| Compound | Space group | System | Theory | Result |
|---|---|---|---|---|
| tetragonal SrPbS2 | No. 141 | - | G₀W₀@r²SCAN (with r²SCAN's spin-orbit coupling added) | calculated direct bandgap Eg,dir (G0W0 with SOC) 1.94 eV; calculated ΔEg (direct minus fundamental, SOC-corrected G0W0) 0.00 eV |
| monoclinic Cs2PbS3 | No. 12 | - | r²SCAN | crystallographic density Dx 4.12 g/cc; energy relative to competing phases 45 meV per atom; E_coh per atom 3.11 eV atom⁻¹ |
| orthorhombic NiIrSb2 | No. 58 | (011) face, spin polarisation off | r²SCAN+rVV10 | E_surf 1.3 J m⁻² |
| rhombohedral CsTiTe2 | No. 166 | - | r²SCAN+rVV10 | crystallographic density Dx 5.51 g/cc; energy relative to competing phases 63 meV per atom; E_coh per atom 3.70 eV atom⁻¹; electronic DOS g(EF) 0.38 per eV per atom |
| trigonal SrPbTe2 | No. 164 | (01-14) face | r²SCAN+rVV10 | E_surf 0.4 J m⁻² |
| orthorhombic Ca5Y4Ge10 | No. 65 | - | r²SCAN | surface energy γ of the lowest-energy face in its most stable termination 0.38 J m⁻²; work function of the most stable termination of the lowest-energy surface 2.13 eV |
| cubic BaSnO3 | Pm-3m | - | r²SCAN | E_f -2.5 eV atom⁻¹ |
| trigonal V2Hg2C | No. 164 | - | r²SCAN | V/N 15 A^3/atom |
| triclinic Ba12MoSn4P10Cl | No. 1 | - | r²SCAN+rVV10 | magnetic moment per atom 0.0 μB per atom |
| orthorhombic Cu2VO4 | No. 70 | - | a learned potential, on a structure that the potential relaxed and DFT didn't | MLIP-relaxed volume (no DFT relaxation) 11.79 A^3/atom; MLIP formation energy (MLIP-relaxed structure, no DFT relaxation) -1.458 eV atom⁻¹; MLIP energy above competing phases (MLIP-relaxed structure, no DFT relaxation) 70 meV per atom |
| hexagonal Nb2OsAl3 | No. 194 | - | DFT-LDA | E_f -0.4 eV atom⁻¹ |
| orthorhombic LaYMgTeSe3 | No. 62 | - | r²SCAN | shear modulus of elasticity 17 GPa; Young's modulus 45 GPa |